DFT results

When ordered InSb0.125P0.875 (space group P3m1, No. 156) is calculated with r2SCAN+rVV10, the modulus of rigidity is 31 GPa and the modulus of elasticity is 81 GPa.
We ran DFT-PBEsol on K2LiVO4 (space group P212121, No. 19) and found that its bulk modulus is 34 GPa.
We ran scattering in proportion to the density of states in r2SCAN with spin-orbit coupling on Ca6Sn2NH (space group Fm-3m, No. 225) (temperature: 600, doping: 19) and found that its thermopower at n = 10¹⁹ cm⁻³ and T = 600 K with a scattering rate proportional to the density of states is -222 uV/K and its Seebeck coefficient at 600 K and a hole concentration of 10¹⁹ cm⁻³ (scattering rate proportional to the DOS) is 322 uV/K.
When Ti4N4IBr3 (space group P4mm) is calculated with DFT-r2SCAN, the magnetic moment is 0.00 Bohr magnetons per atom.
When V2O5 (110) (space group C2, No. 5) is calculated with r2SCAN+rVV10 (remark: perhaps lowered by a distortion), the surface energy per unit area is 0.70 J/m^2.
We ran Boltzmann equation in r2SCAN+U on CuRhO2 (space group P63/mmc, No. 194) (temperature: 500) and found that its average lattice thermal conductivity at 500 K from the Boltzmann transport equation with r2SCAN+U is 39.57 W m⁻¹ K⁻¹, its lattice thermal conductivity along the least conductive direction at 500 K (BTE, r2SCAN+U) is 39.33 W m⁻¹ K⁻¹, its κ_L,max/κ_L,min at 500 K from the r²SCAN+U phonon BTE is 1.02, its mean relative phonon linewidth at 500 K (BTE, r2SCAN+U) is 1.08 % and its off-diagonal share of the phonon thermal conductivity at 500 K in an r2SCAN+U BTE calculation is 0.43 %.
We ran phonons alone in r2SCAN, at 300 K on TaBeB (space group P63/mmc, No. 194) and found that its electronic mean free path ℓ at T = 300 K calculated with r²SCAN is 41.7 nm.
When AlCrO3 (space group R3c, No. 161) (temperature: 600) is calculated with r2SCAN+U, the four-phonon contribution to the total scattering rate of heat-carrying phonons at 600 K (BTE, r2SCAN+U) is 5.3 % and the Λ_50 (r2SCAN+U phonon BTE, 600 K) is 27.7 nm.
We ran DFT-HSE06 on Ba4In2O7 (space group Cmcm, No. 63) and found that its calculated direct gap E_g^dir is 2.97 eV and its calculated E_g^SOC is 2.88 eV.
We ran DFT-HSE06 on Si3B4O12 (space group C2) and found that its calculated energy gap is 7.68 eV.
We ran DFT-r2SCAN on Cd3InGaAs2Se2S (space group Cm, No. 8) and found that its V/N is 26.7 Å3/atom.
We ran r2SCAN+rVV10 on BiScGe2Te6 (space group R3, No. 146) and found that its theoretical density is 5.94 g/cm3, its E_compound − E_competing phases is -16 meV per atom and its E_coh per atom is 3.47 eV per atom.